First-principles data

Compound, Space group, Functional, Formation energy [eV/atom], experimental value
iron disilicide, C2/m, DFT-r2SCAN, -0.1, FeSi2 (Cmce): formation enthalpy -0.269 eV/atom (298 K)
TiNi4Cu intermetallic, F-43m, DFT-r2SCAN, -0.2, -
Ca2Pd5InAl2 intermetallic, P4/mbm, DFT-r2SCAN, -0.8, -
Ag3SnSe4, I-42m, r²SCAN+rVV10, -0.2, -
BiGaTe (bismuth gallium telluride), Cm, r²SCAN+rVV10, -0.2, -
La2CF, R3m, DFT-r2SCAN, -1.6, -
MgTi8O16, P1, r²SCAN+U, -3.2, -
disodium hydrogen phosphate, P21/c, DFT-r2SCAN, -2.2, "Na2HPO4 (P21/m): formation enthalpy -1748.1 kJ/mol, or -2.2647 eV/atom (298 K)"
C2H2CdClN3, C2/c, r²SCAN+rVV10, -0.2, -
CsCuNpSe3 (cesium copper neptunium selenide), Cmcm, r²SCAN+rVV10, -1.4, -
Ba3Sr5Ti8O24 (barium strontium titanium oxide), P4/mmm, DFT-r2SCAN, -3.4, -
MgTi4S8 (magnesium titanium sulfide), R-3m, DFT-r2SCAN, -1.6, -